Simulation summary

LAK on r2SCAN geometries gives an In atom (bonded to 5 O; to 6 O without the defect; 2.42 Å from the defect) at an O vacancy holding one H (charge +1; as H on metal; the missing O was bonded to 3 In and 1 Ga; nearest metals Ga at 1.9 Å, In at 2.3 Å, In at 2.4 Å, In at 2.5 Å and In at 3.0 Å) in amorphous InGaZnO4 of low density (5.53 g/cm³) (remark: such values missed their lab check, which had only other elements; a learned potential made the glass) a QCC C_Q for In-115 of 222 MHz.
DFT-HSE06 predicts that a substitutional tin impurity at the silicon site neighboring the oxygen self-interstitial in alpha-quartz SiO2 (charge +2, spin 1, about C1 symmetry, nucleus: Sn with 5 O at 1.88 to 2.39 Å, part of the defect, 3.42 Å from the atom with the most spin) (remark: the isotropic part lacks core polarization) has a principal ¹¹⁹Sn hyperfine coupling constant of smallest magnitude of 5.35 MHz, an A(¹¹⁹Sn) principal value (middle in magnitude) of 7.44 MHz and a largest-magnitude principal value of the ¹¹⁹Sn hyperfine tensor of 7.59 MHz.